Computed values

According to rev-vdW-DF2, the Langmuir–Hinshelwood step cyclo[C(CC)CCHCCHCH](a) + O(a) → cyclo[C(CC)CCCCHCH](a) + OH(a) over Ru(101̄1) (remark: not checked against measurements) has a ΔE_rxn (species adsorbed separately) of 0.88 eV. According to optB88-vdW//rev-vdW-DF2, the reaction SiHCl2* → SiHCl* + Cl* on Rh(111) (remark: not checked against measurements) has a ΔE_rxn (species adsorbed separately) of -0.58 eV. At the optB88-vdW//rev-vdW-DF2 level, H* + SiI* → Si* + HI* on Mo(321) (remark: not checked against measurements) shows a ΔE_rxn (species adsorbed separately) of 0.30 eV. At the RPBE//r2SCAN+rVV10 level, the etch step *PtF3 + *F → PtF4(g) (the Pt is an adatom, and takes F from the terrace) on Pt(111) with 0.9×10¹⁴ F/cm² on its terrace (1.07 nm² surface cell) (remark: not checked against measurements; its electronic state is in doubt; the open-shell product is less sure) shows a ΔE_rxn (to separated products) of 1.31 eV and an energy to desorb the gaseous product of 1.31 eV. At the HSE06-D3(BJ)//r2SCAN+rVV10 level, the reaction O-H* + Ru(EtCp)(NC4H4) → O-Ru(EtCp)* + pyrrole (Ru(EtCp)(NC4H4) = (ethylcyclopentadienyl)(pyrrolyl)ruthenium) on amorphous Al₂O₃ with 7.2 OH/nm² (1.11 nm² supercell) (remark: not checked against measurements; one patch of a glass that a learned potential made; the slab has a lower form) shows a ΔE, separated reactants → adsorbed products of -0.41 eV, a reaction energy including product desorption, relative to the separated reactants of -0.33 eV and a ΔE_des (gaseous product) of 0.08 eV. At the r2SCAN+rVV10//rev-vdW-DF2 level, Al(CH₃CH(CH₂)CH₃)2(Cp)* → Al(CH₃CH(CH₂)CH₃)2* + (Cp)* on the Al/Ni-terminated NiAl(110) surface (remark: this method puts whole depositions too far uphill) shows a ΔE_rxn (species adsorbed separately) of -0.85 eV. At the RPBE//rev-vdW-DF2 level, the reaction CCHCHCCHO* → CHCHCCHO* + C* on Ir(111) (remark: not checked against measurements) shows a ΔE_rxn (species adsorbed separately) of 0.19 eV. At the RPBE//r2SCAN+rVV10 level, the reaction O-Sn(NMe2)3* + O → O-Sn(NMe2)2(NMeCH2)* + OH (hydrogen abstraction by a radical; following O-H* + Sn(NMe2)4 → O-Sn(NMe2)3* + HNMe2; the grafted Sn is bonded to one O of the surface) on SiO₂(101) surface (α-cristobalite) bearing 4.9 OH/nm² as single silanols (1.63 nm² surface cell) (remark: not checked against measurements; other bonds change too) shows an E_rxn (separated products vs. separated reactants) of -1.20 eV.